Task: estimate the r2SCAN meta-GGA result for Li incorporated on the Ga sublattice next to S incorporated on the O sublattice in β-Ga₂O₃ [C2/m] (ground-state configuration in each charge state) (remark: its two charges lie on unlike sites or axes; not checked against measurements).
Answer: trap level Et − Ev (2+/0) 1.48 eV, pressure coefficient of ε(+2/0) − EV -14 meV/GPa and pressure coefficient of EC − ε(+2/0) 59 meV/GPa

Task: estimate the r2SCAN with HSE06 band edges result for a Pt interstitial defect in ZrSiO₄ [I4₁/amd] (remark: a lower state may be missing; spin-orbit coupling matters here, and is left out; less sure for a partly filled d or f shell; an unsure finite-size correction; a charge may not be stable; the host's gap may be too narrow).
Answer: trap level Et − Ev (4+/3+) 1.41 eV, trap depth Ec − Et (4+/3+) 5.04 eV, trap level Et − Ev (3+/2+) 1.61 eV and trap depth Ec − Et (3+/2+) 4.84 eV